DFT results

Calculations on CsAlC<sub>2</sub>S<sub>6</sub> in R-3, No. 148 with r²SCAN yield an E<sub>f</sub> of -0.4 eV/atom.

With r²SCAN+rVV10, we obtain for WSSe in P-3m1 (-2.4% biaxial strain in the (0001) plane) an average volume per atom of 19 A^3/atom.

Calculations on SnSi<sub>4</sub>C<sub>5</sub> in I-4m2, No. 119 with r²SCAN (remark: doubtful) yield an orientationally averaged effective hole mass (harmonic average) of 0.517 m₀.

Calculations on CuAt in F-43m, No. 216 with r²SCAN (remark: without LO-TO splitting) yield a highest-frequency Γ mode without LO–TO splitting of 117 cm-1.

Calculations on HgZnC<sub>4</sub>N<sub>4</sub>S<sub>4</sub> in I-4, No. 82 with HSE (remark: doubtful: it includes the strain energy of another functional's geometry) yield an E<sub>f</sub> of 0.1 eV/atom.

Calculations on intermetallic CoCuIn<sub>3</sub> in P3m1, No. 156 (+1% biaxial strain in the (11-20) plane) with SCAN yield a calculated band gap E<sub>g</sub> of 0.0 eV.

Calculations on GaAl<sub>5</sub>N<sub>5</sub>P in R3, No. 146 with r²SCANh yield a calculated band gap E<sub>g</sub> of 3.4 eV.

With HSE, we obtain for intermetallic FePd<sub>3</sub> in R-3m, No. 166 a calculated band gap E<sub>g</sub> of 0.0 eV. In the lab, FePd3 (Pm-3m) shows a band gap of 0 eV (a metal, no gap).

With HSE, we obtain for HgBiSb in P3m1 a calculated band gap E<sub>g</sub> of 0.0 eV.

Calculations on the titanium aluminum silicide TiAl<sub>2</sub>Si in I-4m2, No. 119 with GGA-PBEsol yield a c<sub>13</sub> of 47.75 GPa, a c<sub>33</sub> of 268.0 GPa, a c<sub>44</sub> of 90.87 GPa, a direction-averaged Drude plasma frequency of 1.891 eV, a free-carrier plasma energy in the ab plane of 2.064 eV and a c-axis Drude plasma frequency of 1.485 eV.

Calculations on the vanadium boride VB<sub>2</sub> in P6<sub>3</sub>/mmc, No. 194 with r²SCAN (remark: without LO-TO splitting) yield a highest-frequency Γ mode without LO–TO splitting of 998 cm-1.

With GGA-PBEsol, we obtain for C<sub>3</sub>GeSi<sub>6</sub> in R3m, No. 160 an average volume per atom of 14 A^3/atom.